First-principles data

## SrNiGe2 (space group Cmcm)
r²SCAN results
percent change in lattice parameter a per 1% change in volume: 0.48
percentage b-axis strain at 1% volumetric strain: 0.24
per cent change in c-axis length for a unit-cell volume change of 1 per cent: 0.28

## Bi4SnTe7 (space group P-3m1)
r2SCAN+rVV10 results
percent change in lattice parameter a per 1% change in volume: 0.19
per cent change in c-axis length for a unit-cell volume change of 1 per cent: 0.62

## TlSe-type InGaTe2 (space group I4/mcm)
r2SCAN+rVV10 results
percent change in lattice parameter a per 1% change in volume: 0.41
per cent change in c-axis length for a unit-cell volume change of 1 per cent: 0.19

## AgCrTe2 (space group R3m)
r2SCAN+rVV10 results
percent change in lattice parameter a per 1% change in volume: 0.42
per cent change in c-axis length for a unit-cell volume change of 1 per cent: 0.16

## Sr2ZnO3 (space group Pnma)
r²SCAN results
percent change in lattice parameter a per 1% change in volume: 0.28
percentage b-axis strain at 1% volumetric strain: 0.30
per cent change in c-axis length for a unit-cell volume change of 1 per cent: 0.42

## Y2CuO4 (space group Cmce)
r²SCAN results
percent change in lattice parameter a per 1% change in volume: 0.46
percentage b-axis strain at 1% volumetric strain: 0.27
per cent change in c-axis length for a unit-cell volume change of 1 per cent: 0.27

## Mn3Ni (space group P63/mmc)
r²SCAN results
percent change in lattice parameter a per 1% change in volume: 0.33
per cent change in c-axis length for a unit-cell volume change of 1 per cent: 0.35

## Rb3CrF7 (space group P4/mbm)
r2SCAN+U results
percent change in lattice parameter a per 1% change in volume: 0.41
per cent change in c-axis length for a unit-cell volume change of 1 per cent: 0.19

## LiB (lithium monoboride) (space group P63/mmc)
r²SCAN results
percent change in lattice parameter a per 1% change in volume: 0.43
per cent change in c-axis length for a unit-cell volume change of 1 per cent: 0.14

## Ta2Si (ditantalum silicide) (space group I4/mcm)
r²SCAN results
percent change in lattice parameter a per 1% change in volume: 0.33
per cent change in c-axis length for a unit-cell volume change of 1 per cent: 0.35

## In2SiO5 (space group Pnnm)
r²SCAN results
percent change in lattice parameter a per 1% change in volume: 0.65
percentage b-axis strain at 1% volumetric strain: 0.20
per cent change in c-axis length for a unit-cell volume change of 1 per cent: 0.15

## niobium gallium carbide MAX phase (space group P63/mmc)
r²SCAN results
percent change in lattice parameter a per 1% change in volume: 0.35
per cent change in c-axis length for a unit-cell volume change of 1 per cent: 0.30

## BaGaGe (space group P63/mmc)
r²SCAN results
percent change in lattice parameter a per 1% change in volume: 0.30
per cent change in c-axis length for a unit-cell volume change of 1 per cent: 0.40

## PdPS (palladium phosphide sulfide) (space group Pbcn)
r2SCAN+rVV10 results
percent change in lattice parameter a per 1% change in volume: 0.85
percentage b-axis strain at 1% volumetric strain: 0.07
per cent change in c-axis length for a unit-cell volume change of 1 per cent: 0.08

## Ba3MnO5 (space group I4/mcm)
r2SCAN+U results
percent change in lattice parameter a per 1% change in volume: 0.40
per cent change in c-axis length for a unit-cell volume change of 1 per cent: 0.20

## ScMnGe (space group P-62m)
r²SCAN results
percent change in lattice parameter a per 1% change in volume: 0.37
per cent change in c-axis length for a unit-cell volume change of 1 per cent: 0.27

## alpha-Sr2Cu(BO3)2
r²SCAN results
percent change in lattice parameter a per 1% change in volume: 0.67
percentage b-axis strain at 1% volumetric strain: -0.01
per cent change in c-axis length for a unit-cell volume change of 1 per cent: 0.56

## Zr3O (space group R-3c)
r²SCAN results
percent change in lattice parameter a per 1% change in volume: 0.33
per cent change in c-axis length for a unit-cell volume change of 1 per cent: 0.34

## GaHf3N2 (space group P63/mmc)
r²SCAN results
percent change in lattice parameter a per 1% change in volume: 0.31
per cent change in c-axis length for a unit-cell volume change of 1 per cent: 0.38